RuCePO (P4/nmm) by PBE -> near-Fermi-level density of states (DOS, window half-width ≈ 0.2 eV) 0.270 states/eV per atom, spin polarization around the Fermi energy -4.02 %, largest atomic spin magnetic moment 1.014 μB
AlB2-type Ga₂Ca(112̄0) slab (P6/mmm), slab thickness = 8.6 Å by r2SCAN -> near-Fermi-level density of states (DOS, window half-width ≈ 0.2 eV) 0.780 states/eV per atom
CoAl2 (P-3m1), (11-20) surface, 6.9 Å film by AM05 -> near-Fermi-level density of states (DOS, window half-width ≈ 0.2 eV) 0.857 states/eV per atom, spin polarization around the Fermi energy -37.21 %, largest atomic spin magnetic moment 1.077 μB
Zr2CoP (P21/m) by PBE -> near-Fermi-level density of states (DOS, window half-width ≈ 0.2 eV) 0.836 states/eV per atom
Al₂NiRu (P4/mmm) by PBEsol -> near-Fermi-level density of states (DOS, window half-width ≈ 0.2 eV) 0.356 states/eV per atom, average Fermi velocity 5.280 10⁵ m/s
MnAlGe, (100) film, about 8 Å thick, with Hf for the outermost Mn by r2SCAN -> near-Fermi-level density of states (DOS, window half-width ≈ 0.2 eV) 0.339 states/eV per atom, spin polarization around the Fermi energy -49.18 %, largest atomic spin magnetic moment 2.794 μB
AlNbHfC(101̄0) slab (P3̄m1), slab thickness = 8.3 Å by PBE -> near-Fermi-level density of states (DOS, window half-width ≈ 0.2 eV) 0.623 states/eV per atom
WC-type TaN by r2SCAN+SOC -> near-Fermi-level density of states (DOS, window half-width ≈ 0.2 eV) 0.019 states/eV per atom
Hg₂Ca₃ (P4/mbm) by PBE -> near-Fermi-level density of states (DOS, window half-width ≈ 0.2 eV) 0.790 states/eV per atom
AgAu₃ (C2/m) by PW91 -> near-Fermi-level density of states (DOS, window half-width ≈ 0.2 eV) 0.242 states/eV per atom, average Fermi velocity 12.53 10⁵ m/s
2H-NbS₂ (P6₃/mmc), ultrathin sheet, 2L by rev-vdW-DF2 -> near-Fermi-level density of states (DOS, window half-width ≈ 0.2 eV) 0.859 states/eV per atom
VTa₂C₃(0 1 0) slab (C2/c), slab thickness = 4.6 Å by r2SCAN+rVV10 -> near-Fermi-level density of states (DOS, window half-width ≈ 0.2 eV) 0.499 states/eV per atom